Relaxed structures from a DFT study of B at the coincidence interface of Ir(111) with N-terminated WC-type TaN(0001)

They can include metastable forms and reference structures, such as a clean host or a free molecule. Learned potentials proposed many of the starting structures, and made any amorphous part.

A periodic cell (BIr92N52Ta39), relaxed in r2SCAN with the first 42 atoms held:
184
Lattice="10.8748 0 0 -5.4374 9.4178 0 -0.4424 0.3898 22.8331" pbc="T T T"
Ta 2.518 2.429 19.241
Ta 5.437 3.144 19.211
Ta 8.373 3.817 19.227
Ta 0.431 4.548 19.25
Ta 3.359 5.335 19.235
Ta 6.307 6.026 19.199
Ta -1.634 6.714 19.235
Ta -3.7 8.926 19.242
Ta 7.546 0.942 19.285
Ta -0.363 1.655 19.287
Ta 1.271 7.481 19.29
Ta 4.24 8.224 19.278
Ta -0.823 9.672 19.267
N 5.052 4.891 20.339
N -2.933 5.482 20.339
N 4.171 2.059 20.404
N 7.041 2.669 20.366
N -0.926 3.288 20.415
N 2.119 4.188 20.413
N -0.013 6.172 20.416
N 3.01 7.044 20.401
N 6.004 7.678 20.366
N -2.02 8.349 20.378
N 9.274 0.473 20.512
N 1.413 1.151 20.454
N 0.789 9.212 20.477
Ir 5.238 0.463 22.201
Ir -0.283 5.341 22.249
Ir -0.427 0.524 22.306
Ir 2.227 0.54 22.324
Ir 7.886 0.484 22.339
Ir 3.841 2.701 22.312
Ir 6.597 2.845 22.31
Ir -1.568 2.986 22.341
Ir 2.414 5.045 22.276
Ir 5.122 5.132 22.324
Ir -3.023 5.276 22.327
Ir 3.671 7.456 22.255
Ir -4.503 7.576 22.338
Ir -1.763 7.695 22.265
Ir 1.035 7.58 22.386
Ir 1.052 2.857 22.463
Ir -1.254 8.743 1.645
Ir 2.855 1.642 1.712
Ir 5.596 1.647 1.659
Ir 0.111 1.689 1.73
Ir 8.304 1.699 1.681
Ir 1.476 4.042 1.701
Ir 4.212 3.984 1.667
Ir 6.93 4.032 1.655
Ir -1.236 4.081 1.683
Ir 2.83 6.341 1.665
Ir -2.617 6.406 1.664
Ir 0.098 6.405 1.682
Ir 5.527 6.355 1.667
Ir -4.003 8.721 1.702
Ir 1.492 8.739 1.683
Ir 4.187 8.719 1.697
Ir 1.476 0.884 3.92
Ir 4.207 0.87 3.883
Ir 6.912 0.873 3.889
Ir 9.616 0.889 3.917
Ir 0.106 3.25 3.9
Ir 2.84 3.216 3.884
Ir 5.556 3.223 3.887
Ir 8.261 3.244 3.888
Ir -1.257 5.603 3.914
Ir 1.476 5.578 3.912
Ir 4.184 5.565 3.889
Ir 6.902 5.586 3.884
Ir -2.602 7.948 3.889
Ir 0.121 7.945 3.916
Ir 2.83 7.933 3.893
Ir 5.538 7.923 3.911
Ir -1.262 2.448 6.115
Ir 4.188 2.439 6.124
Ir 6.903 2.442 6.125
Ir 1.455 2.454 6.13
Ir -2.605 4.807 6.138
Ir 0.096 4.813 6.13
Ir 2.8 4.797 6.139
Ir 5.544 4.784 6.118
Ir -3.955 7.146 6.115
Ir -1.24 7.149 6.13
Ir 1.446 7.134 6.136
Ir 4.175 7.131 6.106
Ir -5.331 9.499 6.09
Ir -2.598 9.503 6.114
Ir 0.115 9.484 6.143
Ir 2.816 9.483 6.125
Ir 0.051 1.64 8.295
Ir 8.208 1.628 8.338
Ir 2.825 1.684 8.33
Ir 4.163 3.975 8.347
Ir 6.882 4.011 8.346
Ir 5.561 6.316 8.329
Ir -3.964 8.738 8.289
Ir 4.193 8.668 8.293
Ir 5.556 1.645 8.356
Ir -1.302 4.035 8.353
Ir 1.381 4.023 8.377
Ir 2.8 6.302 8.357
Ir -2.564 6.404 8.375
Ir 1.472 8.63 8.392
Ir -1.211 8.72 8.358
Ir 0.092 6.352 8.891
Ir 1.407 0.918 10.449
Ir 5.613 7.902 10.445
Ir 9.556 0.773 10.458
Ir 4.199 1.087 10.507
Ir 7.996 3.108 10.52
Ir -0.125 3.155 10.464
Ir 2.646 3.31 10.537
Ir 4.366 5.386 10.511
Ir 7.056 5.626 10.531
Ir 2.956 7.751 10.469
Ir -2.572 8.102 10.456
Ir 6.859 0.648 10.562
B 0.064 6.316 10.791
N 0.05 6.298 12.171
N 4.262 1.94 12.296
N 7.154 2.695 12.284
N -0.7 3.38 12.34
N 2.152 4.093 12.296
N 5.042 4.825 12.29
N -2.904 5.579 12.292
N 2.935 7.096 12.332
N -2.09 8.4 12.341
N 0.907 9.217 12.294
N 9.306 0.535 12.415
N 1.312 1.16 12.415
N 5.848 7.782 12.411
Ta 4.642 0.239 13.449
Ta 8.427 3.874 13.444
Ta 3.381 5.345 13.444
Ta 7.566 0.995 13.481
Ta -0.354 1.725 13.534
Ta 2.577 2.428 13.472
Ta 5.486 3.153 13.466
Ta 0.492 4.614 13.468
Ta 6.306 6.035 13.462
Ta -1.631 6.743 13.471
Ta 1.278 7.522 13.477
Ta 4.194 8.229 13.531
Ta -3.708 8.919 13.53
N 2.135 4.121 14.948
N 5.054 4.839 14.944
N -2.883 5.544 14.941
N 0.043 6.283 14.925
N 9.232 0.495 15.006
N 1.301 1.214 14.999
N 4.22 1.935 14.954
N 7.15 2.658 14.953
N -0.789 3.382 14.971
N 2.957 7.021 14.972
N 5.889 7.729 14.991
N -2.051 8.448 14.969
N 0.864 9.185 14.961
Ta 5.469 3.14 16.344
Ta 6.308 6.035 16.347
Ta -1.633 6.758 16.348
Ta 7.561 0.965 16.383
Ta -0.38 1.691 16.397
Ta 2.546 2.42 16.367
Ta 8.403 3.857 16.351
Ta 0.454 4.59 16.356
Ta 3.375 5.32 16.352
Ta 1.286 7.49 16.37
Ta 4.213 8.213 16.39
Ta -3.723 8.935 16.379
Ta -0.802 9.66 16.364
N 5.038 4.835 17.731
N -2.891 5.542 17.732
N 9.239 0.475 17.812
N 1.297 1.206 17.779
N 4.21 1.934 17.761
N 7.137 2.636 17.755
N -0.808 3.367 17.768
N 2.109 4.114 17.756
N 0.033 6.272 17.772
N 2.943 7.008 17.778
N 5.893 7.726 17.761
N -2.041 8.451 17.76
N 0.864 9.173 17.803

A periodic cell (BIr92N52Ta39), relaxed in r2SCAN with the first 42 atoms held:
184
Lattice="10.8748 0 0 -5.4374 9.4178 0 -0.4424 0.3898 22.8331" pbc="T T T"
Ta 2.518 2.429 19.241
Ta 5.437 3.144 19.211
Ta 8.373 3.817 19.227
Ta 0.431 4.548 19.25
Ta 3.359 5.335 19.235
Ta 6.307 6.026 19.199
Ta -1.634 6.714 19.235
Ta -3.7 8.926 19.242
Ta 7.546 0.942 19.285
Ta -0.363 1.655 19.287
Ta 1.271 7.481 19.29
Ta 4.24 8.224 19.278
Ta -0.823 9.672 19.267
N 5.052 4.891 20.339
N -2.933 5.482 20.339
N 4.171 2.059 20.404
N 7.041 2.669 20.366
N -0.926 3.288 20.415
N 2.119 4.188 20.413
N -0.013 6.172 20.416
N 3.01 7.044 20.401
N 6.004 7.678 20.366
N -2.02 8.349 20.378
N 9.274 0.473 20.512
N 1.413 1.151 20.454
N 0.789 9.212 20.477
Ir 5.238 0.463 22.201
Ir -0.283 5.341 22.249
Ir -0.427 0.524 22.306
Ir 2.227 0.54 22.324
Ir 7.886 0.484 22.339
Ir 3.841 2.701 22.312
Ir 6.597 2.845 22.31
Ir -1.568 2.986 22.341
Ir 2.414 5.045 22.276
Ir 5.122 5.132 22.324
Ir -3.023 5.276 22.327
Ir 3.671 7.456 22.255
Ir -4.503 7.576 22.338
Ir -1.763 7.695 22.265
Ir 1.035 7.58 22.386
Ir 1.052 2.857 22.463
Ir 0.113 1.702 1.725
Ir 2.854 1.668 1.729
Ir 5.592 1.662 1.665
Ir 8.308 1.713 1.684
Ir 4.215 3.999 1.67
Ir 6.93 4.045 1.656
Ir -1.232 4.096 1.687
Ir 1.48 4.055 1.704
Ir -2.615 6.421 1.668
Ir 0.1 6.422 1.677
Ir 2.832 6.358 1.672
Ir 5.531 6.372 1.665
Ir -4.008 8.744 1.703
Ir 4.195 8.739 1.687
Ir -1.251 8.759 1.655
Ir 1.494 8.756 1.678
Ir 1.466 0.907 3.943
Ir 4.211 0.891 3.898
Ir 6.919 0.903 3.887
Ir 9.622 0.913 3.915
Ir 2.842 3.248 3.895
Ir 5.558 3.249 3.887
Ir 0.111 3.282 3.914
Ir 8.267 3.269 3.891
Ir -1.25 5.632 3.909
Ir 1.485 5.609 3.91
Ir 4.192 5.599 3.887
Ir 6.904 5.61 3.89
Ir -2.598 7.971 3.896
Ir 0.134 7.974 3.92
Ir 2.844 7.964 3.888
Ir 5.541 7.957 3.908
Ir 0.099 0.121 6.135
Ir 2.835 0.123 6.123
Ir 5.564 0.121 6.132
Ir 8.258 0.105 6.124
Ir -1.254 2.492 6.128
Ir 1.463 2.496 6.141
Ir 4.185 2.479 6.124
Ir 6.906 2.486 6.127
Ir -2.613 4.843 6.127
Ir 2.823 4.842 6.128
Ir 5.537 4.827 6.13
Ir 0.124 4.858 6.136
Ir -3.962 7.188 6.111
Ir -1.232 7.198 6.122
Ir 4.191 7.178 6.119
Ir 1.506 7.181 6.158
Ir 0.061 1.715 8.331
Ir 2.81 1.717 8.336
Ir 4.132 4.024 8.319
Ir 6.886 4.055 8.342
Ir 5.548 6.377 8.334
Ir -2.551 6.471 8.343
Ir 4.172 8.725 8.335
Ir -3.978 8.764 8.328
Ir -1.208 8.805 8.342
Ir 5.555 1.715 8.359
Ir 8.226 1.667 8.354
Ir -1.297 4.11 8.367
Ir 1.422 4.094 8.39
Ir 0.159 6.434 8.352
Ir 1.457 8.731 8.373
Ir 2.808 6.458 8.777
Ir -2.504 8.102 10.441
Ir 6.841 0.725 10.531
Ir 9.572 0.829 10.459
Ir 1.4 0.93 10.462
Ir 4.189 1.094 10.508
Ir 8.003 3.13 10.539
Ir -0.118 3.286 10.498
Ir 2.649 3.309 10.526
Ir 4.546 5.269 10.516
Ir 7.159 5.658 10.545
Ir -0.982 5.906 10.53
Ir 5.519 7.908 10.482
B 3.333 6.908 10.798
N 0.026 6.255 12.222
N 2.923 7.064 12.178
N 0.924 9.182 12.22
N 4.256 1.911 12.309
N 7.152 2.675 12.29
N 2.154 4.038 12.306
N 5.059 4.753 12.341
N 9.291 0.467 12.382
N 1.294 1.147 12.423
N -0.708 3.291 12.381
N -2.922 5.532 12.353
N 5.869 7.759 12.414
N -2.113 8.392 12.364
Ta 0.473 4.59 13.444
Ta 3.374 5.31 13.428
Ta 1.264 7.48 13.394
Ta -0.782 9.619 13.435
Ta 7.561 0.957 13.463
Ta -0.377 1.664 13.547
Ta 2.579 2.387 13.484
Ta 5.492 3.106 13.49
Ta 8.424 3.826 13.484
Ta 6.287 6.001 13.483
Ta -1.616 6.709 13.466
Ta 4.184 8.184 13.496
Ta -3.715 8.9 13.536
N 2.136 4.099 14.942
N 0.035 6.252 14.935
N 2.95 6.989 14.92
N 0.861 9.157 14.933
N 9.225 0.46 14.992
N 1.3 1.191 15.003
N 4.219 1.907 14.959
N 7.151 2.626 14.961
N -0.801 3.352 14.986
N 5.053 4.818 14.954
N -2.886 5.514 14.959
N 5.889 7.702 14.987
N -2.048 8.423 14.972
Ta 3.371 5.302 16.342
Ta 1.284 7.468 16.346
Ta 7.559 0.941 16.376
Ta -0.383 1.669 16.4
Ta 2.544 2.402 16.369
Ta 5.467 3.118 16.352
Ta 8.401 3.835 16.363
Ta 0.451 4.57 16.355
Ta 6.305 6.017 16.355
Ta -1.633 6.739 16.354
Ta 4.21 8.192 16.374
Ta -3.725 8.916 16.381
Ta -0.801 9.639 16.359
N 5.033 4.824 17.732
N -2.892 5.531 17.738
N 9.237 0.459 17.808
N 1.296 1.195 17.78
N 4.209 1.921 17.762
N 7.135 2.617 17.758
N -0.806 3.353 17.771
N 2.109 4.103 17.754
N 0.037 6.262 17.768
N 2.94 6.996 17.765
N 5.888 7.716 17.759
N -2.042 8.441 17.76
N 0.865 9.158 17.796

A periodic cell (BIr92N52Ta39), relaxed in r2SCAN with the first 42 atoms held:
184
Lattice="10.8748 0 0 -5.4374 9.4178 0 -0.4424 0.3898 22.8331" pbc="T T T"
Ta 2.518 2.429 19.241
Ta 5.437 3.144 19.211
Ta 8.373 3.817 19.227
Ta 0.431 4.548 19.25
Ta 3.359 5.335 19.235
Ta 6.307 6.026 19.199
Ta -1.634 6.714 19.235
Ta -3.7 8.926 19.242
Ta 7.546 0.942 19.285
Ta -0.363 1.655 19.287
Ta 1.271 7.481 19.29
Ta 4.24 8.224 19.278
Ta -0.823 9.672 19.267
N 5.052 4.891 20.339
N -2.933 5.482 20.339
N 4.171 2.059 20.404
N 7.041 2.669 20.366
N -0.926 3.288 20.415
N 2.119 4.188 20.413
N -0.013 6.172 20.416
N 3.01 7.044 20.401
N 6.004 7.678 20.366
N -2.02 8.349 20.378
N 9.274 0.473 20.512
N 1.413 1.151 20.454
N 0.789 9.212 20.477
Ir 5.238 0.463 22.201
Ir -0.283 5.341 22.249
Ir -0.427 0.524 22.306
Ir 2.227 0.54 22.324
Ir 7.886 0.484 22.339
Ir 3.841 2.701 22.312
Ir 6.597 2.845 22.31
Ir -1.568 2.986 22.341
Ir 2.414 5.045 22.276
Ir 5.122 5.132 22.324
Ir -3.023 5.276 22.327
Ir 3.671 7.456 22.255
Ir -4.503 7.576 22.338
Ir -1.763 7.695 22.265
Ir 1.035 7.58 22.386
Ir 1.052 2.857 22.463
Ir -1.24 8.751 1.645
Ir 0.124 1.693 1.721
Ir 2.866 1.651 1.714
Ir 5.608 1.656 1.658
Ir 8.321 1.705 1.678
Ir 1.492 4.047 1.703
Ir 4.224 3.995 1.67
Ir 6.941 4.039 1.654
Ir -1.22 4.086 1.689
Ir 2.842 6.347 1.679
Ir -2.604 6.413 1.666
Ir 0.112 6.41 1.677
Ir 5.551 6.359 1.677
Ir -3.993 8.731 1.693
Ir 1.507 8.746 1.681
Ir 4.208 8.731 1.698
Ir 1.498 0.897 3.92
Ir 4.229 0.882 3.879
Ir 6.937 0.89 3.887
Ir 9.641 0.905 3.917
Ir 2.865 3.227 3.883
Ir 5.583 3.237 3.883
Ir 0.128 3.264 3.919
Ir 8.289 3.255 3.888
Ir -1.228 5.611 3.907
Ir 1.498 5.587 3.918
Ir 4.205 5.583 3.904
Ir 6.93 5.598 3.893
Ir -2.572 7.958 3.893
Ir 0.15 7.957 3.914
Ir 2.855 7.95 3.885
Ir 5.558 7.954 3.918
Ir 0.137 0.119 6.112
Ir 2.868 0.108 6.109
Ir -1.226 2.474 6.142
Ir 1.493 2.476 6.129
Ir 4.23 2.459 6.12
Ir 6.949 2.465 6.132
Ir -2.581 4.82 6.121
Ir 2.846 4.804 6.136
Ir 5.582 4.806 6.115
Ir -3.935 7.17 6.099
Ir -1.216 7.157 6.125
Ir 1.496 7.155 6.127
Ir 4.217 7.156 6.114
Ir 0.155 9.513 6.125
Ir 2.857 9.506 6.123
Ir 0.118 4.803 6.173
Ir 0.11 1.69 8.331
Ir 2.858 1.701 8.341
Ir 5.607 1.657 8.35
Ir 8.278 1.653 8.339
Ir 6.947 4.043 8.314
Ir 5.607 6.346 8.325
Ir 4.236 8.716 8.319
Ir -3.923 8.756 8.297
Ir -1.169 8.77 8.32
Ir 1.506 4.028 8.364
Ir 4.235 3.988 8.356
Ir 2.86 6.325 8.355
Ir -2.517 6.406 8.35
Ir 0.163 6.369 8.361
Ir 1.521 8.641 8.379
Ir -1.146 4.013 8.853
Ir 1.454 0.936 10.446
Ir 5.634 7.937 10.448
Ir -2.52 8.117 10.438
Ir 9.616 0.879 10.504
Ir 4.223 1.058 10.505
Ir 7.764 3.022 10.53
Ir 2.732 3.308 10.515
Ir 4.409 5.413 10.522
Ir 7.103 5.632 10.524
Ir 2.973 7.744 10.469
Ir 6.837 0.566 10.566
Ir -1.031 6.043 10.582
B -1.065 3.075 10.841
N -0.745 3.379 12.226
N 2.086 4.068 12.237
N -0.006 6.265 12.238
N 4.237 1.923 12.296
N 7.072 2.677 12.342
N 5.009 4.813 12.309
N -2.958 5.551 12.341
N 2.905 7.083 12.324
N 0.871 9.195 12.303
N 9.254 0.502 12.412
N 1.267 1.176 12.389
N 5.84 7.792 12.415
N -2.149 8.407 12.373
Ta 0.457 4.592 13.433
Ta 3.333 5.327 13.433
Ta 7.531 0.976 13.498
Ta -0.394 1.714 13.495
Ta 2.55 2.42 13.457
Ta 5.435 3.14 13.493
Ta 8.381 3.847 13.462
Ta 6.254 6.027 13.475
Ta -1.653 6.728 13.473
Ta 1.228 7.478 13.452
Ta 4.168 8.207 13.528
Ta -3.744 8.932 13.538
Ta -0.827 9.642 13.458
N -0.815 3.366 14.938
N 2.116 4.109 14.933
N 0.021 6.267 14.946
N 9.205 0.478 15.001
N 1.273 1.21 14.986
N 4.193 1.925 14.959
N 7.123 2.642 14.967
N 5.028 4.836 14.953
N -2.909 5.524 14.954
N 2.932 7 14.968
N 5.865 7.717 14.992
N -2.071 8.439 14.978
N 0.837 9.17 14.963
Ta 0.436 4.58 16.345
Ta 3.355 5.311 16.348
Ta 7.544 0.954 16.387
Ta -0.398 1.681 16.383
Ta 2.526 2.413 16.361
Ta 5.449 3.132 16.353
Ta 8.386 3.846 16.352
Ta 6.29 6.028 16.352
Ta -1.65 6.747 16.357
Ta 1.268 7.478 16.368
Ta 4.195 8.204 16.389
Ta -3.742 8.929 16.38
Ta -0.82 9.652 16.367
N 5.024 4.831 17.733
N -2.902 5.535 17.735
N 9.232 0.471 17.81
N 1.284 1.204 17.775
N 4.196 1.93 17.763
N 7.126 2.63 17.759
N -0.816 3.36 17.762
N 2.095 4.107 17.752
N 0.024 6.263 17.771
N 2.931 7.002 17.776
N 5.882 7.723 17.761
N -2.054 8.447 17.762
N 0.854 9.167 17.804

A periodic cell (BIr93N52Ta39), relaxed in r2SCAN with the first 42 atoms held:
185
Lattice="10.8748 0 0 -5.4374 9.4178 0 -0.4424 0.3898 22.8331" pbc="T T T"
Ta 2.518 2.429 19.241
Ta 5.437 3.144 19.211
Ta 8.373 3.817 19.227
Ta 0.431 4.548 19.25
Ta 3.359 5.335 19.235
Ta 6.307 6.026 19.199
Ta -1.634 6.714 19.235
Ta -3.7 8.926 19.242
Ta 7.546 0.942 19.285
Ta -0.363 1.655 19.287
Ta 1.271 7.481 19.29
Ta 4.24 8.224 19.278
Ta -0.823 9.672 19.267
N 5.052 4.891 20.339
N -2.933 5.482 20.339
N 4.171 2.059 20.404
N 7.041 2.669 20.366
N -0.926 3.288 20.415
N 2.119 4.188 20.413
N -0.013 6.172 20.416
N 3.01 7.044 20.401
N 6.004 7.678 20.366
N -2.02 8.349 20.378
N 9.274 0.473 20.512
N 1.413 1.151 20.454
N 0.789 9.212 20.477
Ir 5.238 0.463 22.201
Ir -0.283 5.341 22.249
Ir -0.427 0.524 22.306
Ir 2.227 0.54 22.324
Ir 7.886 0.484 22.339
Ir 3.841 2.701 22.312
Ir 6.597 2.845 22.31
Ir -1.568 2.986 22.341
Ir 2.414 5.045 22.276
Ir 5.122 5.132 22.324
Ir -3.023 5.276 22.327
Ir 3.671 7.456 22.255
Ir -4.503 7.576 22.338
Ir -1.763 7.695 22.265
Ir 1.035 7.58 22.386
Ir 1.052 2.857 22.463
Ir 6.931 4.036 1.65
Ir -1.253 8.749 1.639
Ir 2.853 1.646 1.706
Ir 0.107 1.683 1.712
Ir 5.596 1.652 1.655
Ir 8.307 1.702 1.676
Ir 1.479 4.044 1.697
Ir 4.216 3.987 1.663
Ir -1.234 4.084 1.678
Ir 2.833 6.344 1.659
Ir -2.616 6.41 1.66
Ir 0.099 6.41 1.673
Ir 5.53 6.36 1.662
Ir -4.008 8.728 1.682
Ir 1.496 8.745 1.677
Ir 4.194 8.722 1.678
Ir 1.475 0.89 3.912
Ir 4.209 0.882 3.872
Ir 6.918 0.886 3.88
Ir 9.624 0.897 3.907
Ir 0.11 3.248 3.879
Ir 2.848 3.221 3.875
Ir 5.562 3.231 3.879
Ir 8.265 3.248 3.879
Ir -1.258 5.61 3.891
Ir 1.485 5.581 3.891
Ir 4.193 5.576 3.88
Ir 6.901 5.595 3.875
Ir 2.842 7.945 3.871
Ir 5.54 7.939 3.901
Ir -2.603 7.96 3.874
Ir 0.127 7.962 3.895
Ir 2.836 0.104 6.097
Ir -1.262 2.454 6.115
Ir 1.463 2.451 6.113
Ir 4.196 2.452 6.118
Ir 6.909 2.455 6.122
Ir -2.619 4.814 6.111
Ir 0.112 4.79 6.069
Ir 2.825 4.799 6.11
Ir 5.552 4.795 6.113
Ir -3.961 7.163 6.1
Ir -1.254 7.177 6.079
Ir 1.484 7.163 6.077
Ir 4.189 7.15 6.102
Ir -5.328 9.513 6.105
Ir 0.129 9.514 6.121
Ir 2.836 9.499 6.11
Ir 0.089 6.331 8.196
Ir 8.214 1.618 8.347
Ir 0.051 1.672 8.322
Ir 2.822 1.693 8.331
Ir -1.304 4.035 8.315
Ir 1.406 4.005 8.328
Ir 4.168 3.988 8.343
Ir 6.887 4.02 8.336
Ir 2.826 6.294 8.317
Ir 5.569 6.338 8.334
Ir -2.556 6.413 8.349
Ir 4.198 8.679 8.319
Ir -3.956 8.75 8.306
Ir -1.236 8.785 8.298
Ir 5.557 1.668 8.354
Ir 1.432 8.665 8.382
B 1.024 7.04 9.908
Ir -2.499 8.091 10.438
Ir 9.57 0.795 10.473
Ir 1.415 0.936 10.464
Ir 4.19 1.103 10.511
Ir 7.988 3.1 10.527
Ir -0.129 3.293 10.474
Ir 2.627 3.339 10.52
Ir 4.393 5.405 10.515
Ir 7.084 5.63 10.525
Ir 2.872 7.735 10.475
Ir 5.645 7.918 10.456
Ir 6.86 0.67 10.58
Ir -0.72 6.157 10.613
N 4.258 1.938 12.302
N 7.15 2.692 12.29
N 2.155 4.081 12.312
N 5.03 4.823 12.298
N -2.896 5.552 12.315
N 0.899 9.222 12.32
N 9.303 0.526 12.422
N 1.294 1.167 12.421
N -0.704 3.345 12.372
N 0.062 6.325 12.373
N 2.908 7.099 12.366
N 5.862 7.795 12.417
N -2.106 8.421 12.374
Ta 4.644 0.242 13.461
Ta 7.561 0.994 13.493
Ta -0.366 1.711 13.549
Ta 2.58 2.42 13.48
Ta 5.483 3.152 13.473
Ta 8.42 3.863 13.472
Ta 0.48 4.607 13.479
Ta 3.377 5.341 13.454
Ta 6.299 6.03 13.466
Ta -1.638 6.741 13.498
Ta 1.269 7.516 13.525
Ta 4.192 8.215 13.523
Ta -3.707 8.923 13.541
N 5.054 4.84 14.948
N 9.227 0.486 15.011
N 1.301 1.211 15.004
N 4.218 1.935 14.96
N 7.147 2.654 14.961
N -0.797 3.375 14.989
N 2.134 4.116 14.958
N -2.888 5.535 14.957
N 0.039 6.271 14.988
N 2.96 7.011 14.988
N 5.889 7.719 14.992
N -2.053 8.445 14.986
N 0.858 9.191 14.98
Ta 5.467 3.138 16.348
Ta 7.559 0.962 16.39
Ta -0.382 1.685 16.403
Ta 2.544 2.418 16.371
Ta 8.399 3.852 16.361
Ta 0.45 4.585 16.371
Ta 3.375 5.316 16.357
Ta 6.306 6.032 16.352
Ta -1.635 6.755 16.369
Ta 1.285 7.487 16.39
Ta 4.213 8.209 16.393
Ta -3.726 8.932 16.385
Ta -0.804 9.661 16.372
N 5.038 4.833 17.734
N -2.894 5.539 17.739
N 9.239 0.472 17.815
N 1.296 1.205 17.781
N 4.209 1.934 17.764
N 7.134 2.633 17.759
N -0.809 3.362 17.774
N 2.11 4.11 17.76
N 0.033 6.269 17.783
N 2.945 7.006 17.782
N 5.892 7.724 17.762
N -2.044 8.453 17.766
N 0.863 9.174 17.81

A periodic cell (BIr93N52Ta39), relaxed in r2SCAN with the first 42 atoms held:
185
Lattice="10.8748 0 0 -5.4374 9.4178 0 -0.4424 0.3898 22.8331" pbc="T T T"
Ta 2.518 2.429 19.241
Ta 5.437 3.144 19.211
Ta 8.373 3.817 19.227
Ta 0.431 4.548 19.25
Ta 3.359 5.335 19.235
Ta 6.307 6.026 19.199
Ta -1.634 6.714 19.235
Ta -3.7 8.926 19.242
Ta 7.546 0.942 19.285
Ta -0.363 1.655 19.287
Ta 1.271 7.481 19.29
Ta 4.24 8.224 19.278
Ta -0.823 9.672 19.267
N 5.052 4.891 20.339
N -2.933 5.482 20.339
N 4.171 2.059 20.404
N 7.041 2.669 20.366
N -0.926 3.288 20.415
N 2.119 4.188 20.413
N -0.013 6.172 20.416
N 3.01 7.044 20.401
N 6.004 7.678 20.366
N -2.02 8.349 20.378
N 9.274 0.473 20.512
N 1.413 1.151 20.454
N 0.789 9.212 20.477
Ir 5.238 0.463 22.201
Ir -0.283 5.341 22.249
Ir -0.427 0.524 22.306
Ir 2.227 0.54 22.324
Ir 7.886 0.484 22.339
Ir 3.841 2.701 22.312
Ir 6.597 2.845 22.31
Ir -1.568 2.986 22.341
Ir 2.414 5.045 22.276
Ir 5.122 5.132 22.324
Ir -3.023 5.276 22.327
Ir 3.671 7.456 22.255
Ir -4.503 7.576 22.338
Ir -1.763 7.695 22.265
Ir 1.035 7.58 22.386
Ir 1.052 2.857 22.463
Ir 6.932 4.038 1.649
Ir -1.248 8.75 1.639
Ir 2.859 1.649 1.703
Ir 0.114 1.687 1.715
Ir 5.599 1.654 1.652
Ir 8.311 1.705 1.672
Ir 1.483 4.046 1.694
Ir 4.218 3.989 1.66
Ir -1.233 4.088 1.679
Ir 2.836 6.345 1.66
Ir -2.613 6.412 1.66
Ir 0.102 6.411 1.674
Ir 5.532 6.361 1.66
Ir -4.005 8.731 1.681
Ir 1.499 8.747 1.676
Ir 4.198 8.724 1.675
Ir 1.472 0.9 3.893
Ir 4.215 0.881 3.87
Ir 6.92 0.889 3.88
Ir 9.625 0.907 3.895
Ir 2.849 3.224 3.875
Ir 5.564 3.234 3.875
Ir 0.109 3.261 3.887
Ir 8.266 3.255 3.878
Ir -1.252 5.615 3.896
Ir 1.488 5.584 3.893
Ir 4.196 5.577 3.877
Ir 6.907 5.598 3.873
Ir 2.849 7.947 3.865
Ir 5.547 7.941 3.894
Ir -2.591 7.961 3.877
Ir 0.134 7.961 3.897
Ir 0.123 0.108 6.081
Ir 2.827 0.119 6.066
Ir -1.26 2.46 6.114
Ir 1.467 2.463 6.113
Ir 4.2 2.453 6.114
Ir 6.907 2.458 6.116
Ir -2.613 4.825 6.116
Ir 0.115 4.814 6.094
Ir 2.831 4.802 6.115
Ir 5.558 4.797 6.109
Ir -3.951 7.173 6.093
Ir -1.241 7.178 6.098
Ir 1.498 7.161 6.081
Ir 4.206 7.15 6.089
Ir 0.13 9.519 6.116
Ir 2.851 9.508 6.084
Ir 0.163 6.354 8.248
Ir 8.221 1.641 8.32
Ir 0.055 1.677 8.314
Ir 2.822 1.696 8.319
Ir -1.278 4.045 8.306
Ir 1.417 4.031 8.349
Ir 4.18 3.982 8.334
Ir 6.906 4.014 8.341
Ir 2.864 6.302 8.345
Ir 5.593 6.331 8.317
Ir -2.548 6.405 8.348
Ir 1.536 8.639 8.319
Ir 4.221 8.693 8.285
Ir -3.938 8.765 8.282
Ir -1.197 8.783 8.319
Ir 5.568 1.68 8.363
B 0.095 8.127 9.901
Ir 5.648 7.92 10.444
Ir 9.524 0.786 10.46
Ir 1.39 0.947 10.456
Ir 4.161 1.106 10.507
Ir 7.981 3.087 10.522
Ir -0.153 3.274 10.478
Ir 2.63 3.334 10.525
Ir 4.411 5.38 10.501
Ir 7.093 5.632 10.527
Ir 3.029 7.733 10.486
Ir -2.585 8.113 10.451
Ir 6.738 0.428 10.6
Ir -0.754 6.337 10.589
N 4.253 1.927 12.31
N 7.151 2.675 12.284
N 2.149 4.077 12.308
N 5.031 4.813 12.297
N -2.909 5.558 12.322
N 0.063 6.31 12.347
N 2.893 7.084 12.345
N 9.283 0.521 12.418
N 1.284 1.168 12.42
N -0.725 3.352 12.363
N 5.841 7.78 12.417
N -2.138 8.418 12.391
N 0.901 9.173 12.396
Ta 4.623 0.231 13.483
Ta 7.552 0.992 13.497
Ta -0.375 1.702 13.548
Ta 2.57 2.415 13.48
Ta 5.478 3.141 13.473
Ta 8.412 3.861 13.465
Ta 0.474 4.6 13.47
Ta 3.373 5.336 13.45
Ta 6.29 6.024 13.467
Ta -1.64 6.74 13.504
Ta 1.26 7.493 13.543
Ta 4.185 8.213 13.528
Ta -3.73 8.923 13.546
N 5.049 4.832 14.947
N 9.223 0.482 15.011
N 1.292 1.208 15.006
N 4.21 1.93 14.963
N 7.142 2.648 14.961
N -0.804 3.371 14.985
N 2.129 4.112 14.957
N -2.893 5.532 14.957
N 0.032 6.263 14.986
N 2.956 7.002 14.987
N 5.879 7.718 14.996
N -2.06 8.444 14.993
N 0.847 9.182 15.001
Ta 5.463 3.134 16.349
Ta 7.554 0.958 16.393
Ta -0.387 1.683 16.402
Ta 2.539 2.416 16.372
Ta 8.395 3.85 16.36
Ta 0.446 4.58 16.368
Ta 3.371 5.311 16.356
Ta 6.301 6.028 16.352
Ta -1.641 6.751 16.37
Ta 1.28 7.482 16.395
Ta 4.208 8.204 16.394
Ta -3.732 8.93 16.388
Ta -0.809 9.658 16.38
N 5.035 4.83 17.733
N -2.898 5.537 17.739
N 9.237 0.47 17.815
N 1.293 1.203 17.782
N 4.205 1.934 17.766
N 7.132 2.631 17.759
N -0.812 3.361 17.773
N 2.107 4.109 17.759
N 0.03 6.265 17.783
N 2.943 7.003 17.784
N 5.888 7.722 17.763
N -2.048 8.449 17.768
N 0.861 9.172 17.813
